First-principles data

Calculations on cubic Al4Sb3As [P-43m, #215] with PET-MAD-S 1.6 (machine-learned potential) yield a VRH shear modulus G of 29.82 GPa, a Young's modulus (Voigt–Reuss–Hill average) of 75.60 GPa, a C11 of 80.69 GPa, a C12 of 41.01 GPa and a C44 of 39.19 GPa.
Calculations on rhombohedral GaAlAsSb [R3m, #160] with GGA-PBE yield a VRH shear modulus G of 32.10 GPa, a Young's modulus (Voigt–Reuss–Hill average) of 79.91 GPa, a C11 of 97.71 GPa, a C12 of 31.01 GPa, a C13 of 25.88 GPa and a C33 of 108.3 GPa.